Calculated properties

AuAgIn [I4mm] was studied in PBEsol, where its energy of formation equals -0.06 eV/atom.